With r²SCAN on r²SCAN+rVV10 geometries, we obtain for the reaction Si-CH3 + HCl → Si-Cl + CH4 of one molecule with one Si-CH3 bond in hydrogenated amorphous silicon carbide (SiC:H) with 42% H (modelled as Si40C44H60) (at one 1.89 Å bond picked as typical, with the attacked Si bonded to 3 C and 1 Si, and the leaving C to 3 H and 1 Si at angles of 107°, 107° and 119° to the bond) (remark: barely checked against measurements; the glass is a bond-switching model; probably about 0.2 eV too low, to judge by coupled cluster on molecules; the highest of 2 saddles) a TS energy (relative to the isolated molecule and bare glass) of 1.84 eV and a ΔE‡ relative to the molecule's lowest minimum beside the bond of 2.09 eV.

With rev-vdW-DF2 on r²SCAN+rVV10 geometries, we obtain for the reaction Si-N + NH3 → Si-NH2 + H-N of one molecule with one Si-N bond in Si4O5N2 in non-crystalline form (for one representative 1.71 Å Si–N bond, attacked Si coordinated by 4 N, leaving N by 3 Si, at 113° and 129° to the breaking bond) (remark: barely checked against measurements; a learned potential made the glass; other bonds change too; probably about 0.2 eV too low, to judge by coupled cluster on molecules; the attacked bond doesn't fully break) a TS energy (relative to the isolated molecule and bare glass) of 2.17 eV.

Calculations on the reaction [C4H7O]* + Mo(PhEt)2 → [C4H7O]Mo(PhEt)* + PhEt (Mo(PhEt)2 = bis(ethylbenzene)molybdenum) at a full inhibitor layer of butanal (bound by butanal → C4H7O* + ½ H2; 4.0 per nm²) on bare (110) face of tungsten (1.48 nm² periodic slab model) with rev-vdW-DF2//r²SCAN+rVV10 (remark: not checked against measurements; a structure isn't fully relaxed; from a constrained structure, not a true saddle) yield a ΔETS (vs. separated reactants) of 1.48 eV and a transition-state energy relative to the adsorbed state of 2.15 eV.

With optB88-vdW//r²SCAN+rVV10, we obtain for the reaction GaCl3 → GaCl2* + Cl* at a full inhibitor layer of aniline (bound by aniline → C6H6N* + ½ H2; 2.6 per nm²), less one molecule per cell, on bare (110) face of molybdenum (1.54 nm² periodic slab model) (remark: not checked against measurements; the top may be a constrained point on the way into the layer) a ΔETS (vs. separated reactants) of -0.25 eV.

With optB88-vdW//r²SCAN+rVV10, we obtain for the reaction [C2H6N]* + Ru(dmbd)(CO)3 → [C2H6N]Ru(dmbd)(CO)2* + CO (Ru(dmbd)(CO)3 = tricarbonyl(2,3-dimethylbutadiene)ruthenium) at a full inhibitor layer of bis(dimethylamino)dimethylsilane (bound by SiMe2(NMe2)2 → SiC4H12N* + C2H6N*; 1.1 per nm²), less one molecule per cell, on clean (100)-oriented TiN surface (1.78 nm² periodic slab model) (remark: not checked against measurements; a lower path may exist; from a constrained structure, not a true saddle) a ΔETS (vs. separated reactants) of 1.37 eV and a transition-state energy relative to the adsorbed state of 2.87 eV.

With PBE0-D3(BJ) on r²SCAN+rVV10 geometries, we obtain for the reaction Si-O + HBr → Si-Br + H-O of one molecule with one Si-O bond in methylated silica glass (SiCOH) with equal numbers of methyl groups and Si atoms (simulation cell Si22C22O33H66) (at a typical Si–O–Si linkage of 133°, breaking bond 1.63 Å, target Si bonded to 3 O and 1 C, leaving O to 2 Si) (remark: barely checked against measurements; the glass is a bond-switching model; probably about 0.2 eV too low, to judge by coupled cluster on molecules) a TS energy (relative to the isolated molecule and bare glass) of 1.21 eV and a ΔE‡ relative to the molecule's lowest minimum beside the bond of 1.17 eV.

Calculations on the reaction [C4H9S]* + HfCl4 → Cl* + [C4H9S]HfCl3* at a full inhibitor layer of butanethiol (bound by BuSH → C4H9S* + H*; 4.4 per nm²) on clean (010) surface of orthorhombic NiSi (Pnma, b < a and b < c) (1.13 nm² periodic slab model) with r²SCAN+rVV10 (remark: not checked against measurements; the slab has a lower form) yield a ΔETS (vs. separated reactants) of 0.04 eV and a transition-state energy relative to the adsorbed state of 0.66 eV.

Calculations on the reaction Si2Cl6 → Si2Cl5* + Cl* on bare Cu(111) (0.88 nm² cell) with RPBE//r²SCAN+rVV10 (remark: r2SCAN+rVV10 missed its lab check on barriers) yield a ΔETS (vs. separated reactants) of 1.98 eV.

Calculations on the reaction RuO4 → RuO3* + O* at a full inhibitor layer of methanethiol (bound by MeSH → CH3S* + ½ H2; 6.3 per nm²) on bare (0001) face of ruthenium (1.57 nm² periodic slab model) with r²SCAN+rVV10 (remark: not checked against measurements; an unconfirmed saddle; other bonds change too; the inhibitors move aside, over an unknown barrier) yield a ΔETS (vs. separated reactants) of -3.09 eV and a ΔETS, inhibited minus uninhibited surface, each at its best site of 2.18 eV.

With r²SCAN+rVV10, we obtain for the reaction N-H* + Hf(NEtMe)4 → N-Hf(NEtMe)3* + HNEtMe (Hf(NEtMe)4 = tetrakis(ethylmethylamido)hafnium) at a full inhibitor layer of acetylacetone (enol) (bound by Hacac + NH2* → C5H7O2* + NH3; 3.4 per nm²), less one molecule per cell, on amorphous Si3N4 with 4.3 NH2 and 4.3 NH per nm² (1.16 nm² cell) (remark: not checked against measurements; from a constrained structure, not a true saddle; its edge-sharing tetrahedra may be unusually reactive; one patch of a glass that a learned potential made; the slab has a lower form) a ΔETS (vs. separated reactants) of 1.44 eV and a ΔETS, inhibited minus uninhibited surface, each at its best site of 2.21 eV.

Calculations on the reaction Si-OH + HCl → Si-Cl + H2O of one molecule with one Si-OH bond in amorphous SiO2 with one OH group to six Si (modelled as Si36O75H6) (at one 1.62 Å bond picked as typical, with the attacked Si bonded to 4 O, and the leaving O to 1 H and 1 Si at an angle of 114° to the bond) with PBE0-D3(BJ) on r²SCAN+rVV10 geometries (remark: barely checked against measurements; the glass is a bond-switching model; probably about 0.2 eV too low, to judge by coupled cluster on molecules; the highest of 2 saddles) yield a TS energy (relative to the isolated molecule and bare glass) of 0.91 eV and a ΔE‡ relative to the molecule's lowest minimum beside the bond of 1.38 eV.

Calculations on the reaction Ru(tmm)(CO)3 → Ru(tmm)(CO)2* + CO* (Ru(tmm)(CO)3 = tricarbonyl(trimethylenemethane)ruthenium) at a full inhibitor layer of aniline (bound by aniline → aniline*; 1.8 per nm²) on bare (111) face of platinum (1.67 nm² periodic slab model) with optB88-vdW//r²SCAN+rVV10 (remark: not checked against measurements; the inhibitors move aside, over an unknown barrier; the top may be a constrained point on the way into the layer) yield a ΔETS (vs. separated reactants) of -0.18 eV and a ΔETS, inhibited minus uninhibited surface, each at its best site of 2.85 eV.

Calculations on the reaction O-Sn(NMe2)3* + H → O-Sn(NMe2)2* + HNMe2 (ligand's removal by a hydrogen atom; following O-H* + Sn(NMe2)4 → O-Sn(NMe2)3* + HNMe2; the grafted Sn is bonded to one O of the surface) on α-cristobalite SiO2(101) surface with a single-silanol density of 4.9 nm⁻² (1.63 nm² simulation cell) with RPBE//r²SCAN+rVV10 (remark: not checked against measurements; a barrierless path may exist; a lower path may exist) yield a relative energy of the transition state (zero = separated reactants) of 0.09 eV and a reverse barrier height with respect to the products in their adsorbed state of 2.59 eV.

Calculations on the reaction O-[C4H12NSi]* + Hf(MeCp)2Me(OMe) → O-Hf(MeCp)2(OMe)* + [C4H12NSi]Me (Hf(MeCp)2Me(OMe) = methoxo(methyl)bis(methylcyclopentadienyl)hafnium) at a full inhibitor layer of bis(dimethylamino)dimethylsilane (bound by SiMe2(NMe2)2 + H* → SiC4H12N* + C2H7N; 1.7 per nm²) on a-HfO2 (6.7 OH/nm²) (1.19 nm² periodic slab model) with r²SCAN+rVV10 (remark: not checked against measurements; from a constrained structure, not a true saddle; one patch of a glass that a learned potential made; other bonds change too) yield a ΔETS (vs. separated reactants) of 3.25 eV and a transition-state energy relative to the adsorbed state of 3.95 eV.

With optB88-vdW//r²SCAN+rVV10, we obtain for the reaction MoF6 → MoF5* + F* on a-Al2O3 with 7.2 F/nm² (1.11 nm² periodic slab model) (remark: r2SCAN+rVV10 missed its lab check on barriers; one patch of a glass that a learned potential made; the slab has a lower form) a ΔETS (vs. separated reactants) of -1.86 eV.

Calculations on the reaction WF6 → WF5* + F* (with further changes of bonds) on amorphous RuO2 film on Ru(0001) bearing 3.8 OH/nm² (model of the native oxide on Ru) (1.57 nm² periodic slab model) with RPBE//r²SCAN+rVV10 (remark: r2SCAN+rVV10 missed its lab check on barriers; its electronic state is in doubt; one patch of a glass that a learned potential made) yield a ΔETS (vs. separated reactants) of 0.69 eV.